Computed values

DFT (r2SCAN) predicts that Ag2Au2Al [Cmc21] has a nearest-neighbour bond length d(Au–Al) of 2.65 angstrom, a nearest-neighbour bond length d(Ag–Al) of 2.72 angstrom and a nearest-neighbour bond length d(Ag–Au) of 2.78 angstrom.